Simulation summary

r2SCAN+rVV10 run on Sr2VS4 (No. 34) finished: cV(298 K) = 0.449 J/g·K
DFT (r2SCAN) run on beta-Sn2P2O7 (P-1) finished: cV(298 K) = 0.455 J/g·K
DFT (r2SCAN) run on Ca3CrN3 (No. 63) finished: cV(298 K) = 0.657 J/g·K
DFT (r2SCAN) run on PrY3S6 (No. 11) finished: cV(298 K) = 0.383 J/g·K
r2SCAN+U run on NiV3O8 (No. 1) finished: cV(298 K) = 0.643 J/g·K
DFT (r2SCAN) run on BaZnPF (No. 129) finished: cV(298 K) = 0.368 J/g·K
DFT (r2SCAN) run on Hf2FeNiBi2 (No. 122) finished: cV(298 K) = 0.160 J/g·K
r2SCAN+rVV10 run on AgIn5S8 (No. 111) finished: cV(298 K) = 0.340 J/g·K
DFT (r2SCAN) run on LuAgSe2 (No. 19) finished: cV(298 K) = 0.220 J/g·K
DFT (r2SCAN) run on Ga2Al2GeO8 (No. 12) finished: cV(298 K) = 0.561 J/g·K
r2SCAN+U run on CuFeV4O12 (No. 5) finished: cV(298 K) = 0.643 J/g·K
DFT (r2SCAN) run on Ba4Ti3O10 (No. 42) finished: cV(298 K) = 0.407 J/g·K
r2SCAN+rVV10 run on BaSr2Te3 (P-3m1) finished: cV(298 K) = 0.211 J/g·K
DFT (r2SCAN) run on ZnBe2Te3 (Cc) finished: cV(298 K) = 0.282 J/g·K
DFT (r2SCAN) run on Cu2Ge(PO4)2(OH)2·4H2O (No. 14) finished: cV(298 K) = 0.808 J/g·K
DFT (r2SCAN) run on Cs2LiVO4 (No. 36) finished: cV(298 K) = 0.406 J/g·K